First-principles data

compound & space group & system & theory & remark & ΔE_f [eV] \\
\hline
K2AuSb & Cmcm & neutral Sb vacancy, 32-atom cell, from the pure elements & N12 & doubtful: it includes the strain energy of another functional's geometry & 2.46 \\
RhAuCu4 & F-43m & neutral Cu-on-Rh antisite, 24-atom cell, from the pure elements & MACE-MPA-0 (machine-learned potential) & - & -0.14 \\
RbBC4N4 & I4_1/a, No. 88 & V_Rb×, supercell size: 40 atoms, reference: pure elements & r2SCAN meta-GGA & - & 7.72 \\
LaRh2P2 & P3_221, No. 154 & La_i×, supercell size: 30 atoms, reference: pure elements & LAK & doubtful: it includes the strain energy of another functional's geometry & 4.16 \\
Zr3InN2 & P6_3/mmc, No. 194 & Zr_In×, supercell size: 36 atoms, reference: pure elements & SG4 & doubtful: it includes the strain energy of another functional's geometry & 0.81 \\
ordered Ga0.8Al0.2P0.6Sb0.4 & Cm, No. 8 & P_Ga× (site 2 of 4), supercell size: 30 atoms, reference: pure elements & DFT-LDA & doubtful: it includes the strain energy of another functional's geometry & 1.94 \\
Cs2Al2P2O9 & P-1 & neutral Al vacancy, 45-atom cell, from the pure elements & r2SCAN meta-GGA & - & 13.26 \\
Cs3PdH5 & P4/mbm, No. 127 & V_H× (1-fold site), supercell size: 36 atoms, reference: pure elements & SevenNet-l3i5 (machine-learned potential) & - & 0.59 \\
In5AlAsSb5 & Cm, No. 8 & In_Sb× (site 4 of 5), supercell size: 36 atoms, reference: pure elements & r2SCAN+SOC & doubtful: it includes the strain energy of another functional's geometry & 1.62 \\
MnRuFeAl & R3m, No. 160 & Mn_Al×, supercell size: 32 atoms, reference: pure elements & MACE-MPA-0 (machine-learned potential) & - & 1.23 \\
CoAu2Cu3Sn6 & P3m1, No. 156 & V_Cu× (next to 1 Au, 1 Cu and 6 Sn), supercell size: 36 atoms, reference: pure elements & r2SCAN+SOC & doubtful: it includes the strain energy of another functional's geometry & 0.39 \\
ScAlN2 & R3m & neutral Sc vacancy (site 1 of 2), 32-atom cell, from the pure elements & AM05 & doubtful: it includes the strain energy of another functional's geometry & 9.61 \\